Computed values

1. SrLuZn$_2$Si$_2$ (space group P$\bar{3}$m1, No. 164), on the lattice of SrLaZn2Si2: r2SCAN meta-GGA resistivity times mean free path, ρλ (along c) 119.1 10⁻¹⁶ Ω m²